Simulation summary

Q: What does DFT (PBE) give for Eu1 Se2 (I4/mcm, #140)?
A: The mean atomic volume is 26.1 Å³/atom.